DFT results

With GGA-PBEsol, we obtain for Pb3ZrTi2O9 [Cmmm] a lattice constant a of 5.643 Å, a lattice constant b of 16.92 Å, a unit-cell edge length c of 4.016 Å, a ρ of 8.251 g cm⁻³ and an average distance from each atom to its closest neighbor of 2.088 Å.

Calculations on Ta3WMo2 [Amm2] (-0.75% uniaxial strain along [010]) with r²SCAN yield a lattice constant a of 3.209 Å, a lattice constant b of 4.604 Å, a unit-cell edge length c of 13.55 Å, a ρ of 15.23 g cm⁻³, an average distance from each atom to its closest neighbor of 2.733 Å and a min. W–1NN distance of 2.703 Å.